Computed values

Q: What does HSE06+D3 give for C12H12N2Te2 (P-1) (at 6 GPa)?
A: The longest Te–neighbour distance in the first coordination sphere is 2.089 Å and the change in cell volume is -23.28 %.

Task: estimate the HSE06 result for Ag2GeTe3 (Cmc21) (biaxial ε∥ = -4.5%, (100) plane).
Answer: longest Te–neighbour distance in the first coordination sphere 2.817 Å and out-of-plane strain ε⊥ for the (100) orientation 4.815 %

Task: estimate the r²SCAN+D3(BJ) result for Ta2Te3 (C2/m) (-1% [010] uniaxial strain).
Answer: longest Te–neighbour distance in the first coordination sphere 2.885 Å and average Poisson strain 0.240 %